Calculated properties

Ag3F9Ge (C2/c) by r2SCAN shifted to the HSE06 gap => computed onset above band gap 0.05 eV, onset of direct absorption at 10 per μm 1.12 eV, efficiency of an ideal solar cell 0.5 μm thick by direct absorption 30.3 %
La2Mg3SiP6 (Pnma) by r2SCAN shifted to the HSE06 gap => computed onset above band gap 0.04 eV, onset of direct absorption at 10 per μm 2.50 eV, direct absorption at 589 nm 8.4 per μm, efficiency of an ideal solar cell 0.5 μm thick by direct absorption 19.4 %
Li2PbIrO6 (R3) by r2SCAN shifted to the HSE06 gap => computed onset above band gap 0.17 eV, onset of direct absorption at 10 per μm 1.76 eV, direct absorption at 589 nm 37 per μm, efficiency of an ideal solar cell 0.5 μm thick by direct absorption 28.0 %
AcFe2O8Sr3 (Amm2) by r2SCAN+U shifted to the HSE06 gap => computed onset above band gap 0.03 eV, onset of direct absorption at 10 per μm 0.99 eV, direct absorption at 589 nm 5.2 per μm, efficiency of an ideal solar cell 0.5 μm thick by direct absorption 29.9 %
BaMg2As2 (Pnma) by r2SCAN+rVV10 shifted to the HSE06 gap => computed onset above band gap 0.53 eV, onset of direct absorption at 10 per μm 2.75 eV, direct absorption at 589 nm 0.51 per μm, efficiency of an ideal solar cell 0.5 μm thick by direct absorption 14.9 %
La3CoSiS7 (P63) by r2SCAN shifted to the HSE06 gap => computed onset above band gap 0.97 eV, onset of direct absorption at 10 per μm 3.24 eV, direct absorption at 589 nm 0.20 per μm, efficiency of an ideal solar cell 0.5 μm thick by direct absorption 9.0 %
KTl2BSe3 (P21/m) by r2SCAN+rVV10 shifted to the HSE06 gap => computed onset above band gap 0.53 eV, onset of direct absorption at 10 per μm 2.64 eV, direct absorption at 589 nm 1.5 per μm, efficiency of an ideal solar cell 0.5 μm thick by direct absorption 15.9 %
Y3RuO6 (R-3) by r2SCAN shifted to the HSE06 gap => computed onset above band gap 0.18 eV, onset of direct absorption at 10 per μm 4.52 eV, direct absorption at 589 nm 0.00 per μm, efficiency of an ideal solar cell 0.5 μm thick by direct absorption 11.0 %
Np2NCl3 (C2/m) by r2SCAN shifted to the HSE06 gap => computed onset above band gap 0.29 eV, onset of direct absorption at 10 per μm 2.03 eV, direct absorption at 589 nm 13 per μm, efficiency of an ideal solar cell 0.5 μm thick by direct absorption 22.8 %
Na3Th2NpN6 (C2/m) by r2SCAN shifted to the HSE06 gap+SOC => computed onset above band gap 0.09 eV, onset of direct absorption at 10 per μm 2.97 eV, direct absorption at 589 nm 2.5 per μm, efficiency of an ideal solar cell 0.5 μm thick by direct absorption 19.7 %
AuF6Sr (P-1) by r2SCAN shifted to the HSE06 gap => computed onset above band gap 0.03 eV, onset of direct absorption at 10 per μm 2.61 eV, direct absorption at 589 nm 0.00 per μm, efficiency of an ideal solar cell 0.5 μm thick by direct absorption 6.8 %
BaGaN3Th (P21/m) by r2SCAN shifted to the HSE06 gap => computed onset above band gap 0.68 eV, onset of direct absorption at 10 per μm 3.70 eV, direct absorption at 589 nm 0.00 per μm, efficiency of an ideal solar cell 0.5 μm thick by direct absorption 5.9 %